Calculated properties

Formula & Space group & Case & Theory & Strain energy per atom [meV/atom] & Applied uniaxial stress (σ > 0 for tension) [GPa] \\
\hline
Ba$_{2}$Sb & I4/mmm & -0.5% [110] uniaxial strain & PET-OMat-S (machine-learned potential) & 0.119 & -0.177 \\